DFT results

* gamma-tungsten(VI) oxide, Ge_W defect (site 2 of 2), 1 in 8: r2SCAN (remark: doubtful) ΔE_sub 6.90 eV
* NiAs-type CuSn [P6_3/mmc], As_Cu defect, 1 in 16: SOGGA (remark: doubtful: it includes the strain energy of another functional's geometry) ΔE_sub 0.80 eV
* Al2Hf2Si2C5 [R3m], Cd_Al defect (3-fold site), 1 in 8: HSE06 ΔE_sub 4.11 eV
* AuPd3Sb8 [R-3], In_Sb defect (next to 1 Au, 2 Pd and 1 Sb), 1 in 16: r2SCAN+rVV10+SOC (remark: doubtful: it includes the strain energy of another functional's geometry) ΔE_sub 0.16 eV